First-principles data

Formula, System, Functional, Remark, Result
amorphous-phase InGaZnO4, "O atom (bonded to 4 Zn; 2.00 Å from the defect) at interstitial H (charge +1; as a hydroxyl; nearest metals Zn at 2.3 Å, In at 2.5 Å, Zn at 2.6 Å, Ga at 2.6 Å and Zn at 2.8 Å)", DFT-r2SCAN, "not checked against measurements; a learned potential made the glass; without the cell's charged background, about 0.2 eV higher per unit of positive charge; with the core hole its sign may differ", initial-state O 1s binding-energy shift (relative to its element's mean in the defect-free film) 0.25 eV; initial-state O 1s binding-energy shift (relative to the same atom without the defect) 0.14 eV
Cl at the Σ3 (111)[1-10] STGB in bcc Mo, number of solute atoms per unit GB area = 1.45 nm⁻², RPBE, the same calculation in r2SCAN missed its lab check, segregation energy from its most stable site in bulk Mo (negative if bound) (most stable site) -1.62 eV